Calculated properties

amorphous Al2O3 on amorphous InGa3Zn2O8, O atom (bonded to 3 Al at 1.76 to 2.09 Å; 2.2 Å from the defect's centre; 3.4 Å into the amorphous Al2O3 from the interface) at an O vacancy (charge 0; 1.2 Å into the amorphous Al2O3 from the interface) in a stack / r2SCAN ΔSCF on HSE06 geometries (remark: atoms' shifts narrowly missed their lab check; one small model of the interface; includes a wider rearrangement of the stack; atoms move off their sites) / O 1s BE shift vs. the same atom without the defect 0.49 eV
a-HfO2/a-Al2O3 stack, O atom (bonded to 1 Al at 1.70 Å and 1 Hf at 1.90 Å with an angle of 147°; 1.5 Å from the defect's centre; 0.4 Å into the amorphous Al2O3 from the interface) at an O vacancy (charge +2; 0.5 Å into the amorphous Al2O3 from the interface) in a stack / PBEsol ΔSCF on HSE06 geometries (remark: atoms' shifts narrowly missed their lab check; one small model of the interface; includes a wider rearrangement of the stack) / O 1s binding energy shift relative to the average inside the defect-free amorphous Al2O3 -0.33 eV / initial-state (IS) core-level shift ΔEIS of O 1s, with the mean binding energy inside the defect-free amorphous Al2O3 taken as zero 0.18 eV / O 1s CLS, screening part (ref. mean line inside defect-free a-Al2O3) -0.51 eV